Simulation summary

DD-PBE0 on HSE06 geometries gives a complex of a Ca-for-Al substitution and a Ca-for-Al substitution in aluminium nitride (charge +1, spin 3/2, about C1 symmetry, nucleus: N with 3 Al at 1.90 to 1.95 Å and 1 Ca at 2.19 Å, 3.46 Å from the atom with the most spin) (remark: the ground state is unsure) a ¹⁴N isotropic hyperfine coupling constant of 7.97 MHz, a nitrogen-14 anisotropic hyperfine parameter (A∥ − a)/2 of 11.9 MHz, a quadrupolar coupling constant CQ for nitrogen-14 of 4.96 MHz and a net unpaired spin inside the atomic Voronoi polyhedron of 0.742 electrons.
r2SCAN+rVV10 gives an F atom (bonded to C; F-C 1.35 Å) of intact adsorbed hexafluorobutadiene on surface-fluorinated (-111)-oriented monoclinic HfO2 (fluorine areal density 18.3 nm⁻²) (coverage 0.76 × 10¹⁴ cm⁻²) (remark: the surface is metastable, as it has a lower form) a height above the topmost non-hydrogen atom of the adsorbate-free surface of 2.2 Å.